Simulation summary

Stillinger-Weber (force field) predicts that Zn4SeS2Te (Cm) has a transverse sound velocity vt of the polycrystalline aggregate of 2.717 km/s and a ΘD (elastic) of 318.9 K.
PET-OMat-S (machine-learned potential) predicts that MnFeSi₈ (Cmmm) has a transverse sound velocity vt of the polycrystalline aggregate of 3.717 km/s and a ΘD (elastic) of 507.7 K.
N12 predicts that ordered Cd₀.₂₅Zn₀.₂₅Hg₀.₅Se₀.₂₅Te₀.₇₅ (Cm) has a transverse sound velocity vt of the polycrystalline aggregate of 1.538 km/s and a ΘD (elastic) of 162.0 K.
PBEsol gives Zn₂HgPI₃ (Pm) a transverse sound velocity vt of the polycrystalline aggregate of 1.339 km/s and a ΘD (elastic) of 140.2 K.